Computed values

With DFT (r2SCAN), we obtain for tetragonal WZr$_{4}$ (space group I4/m) (remark: without LO-TO splitting) a highest optical phonon frequency at Γ of 195 cm-1. Calculations on rhombohedral Al$_{3}$GaSbAs$_{3}$ (space group R3m) ([1$\bar{1}$00] axis strained uniaxially by -3.6%) with hybrid DFT (HSE06) yield a computed lowest direct bandgap of 1.175 eV, a strain energy of 11.06 meV/atom and an applied uniaxial stress (σ > 0 for tension) of -3.978 GPa.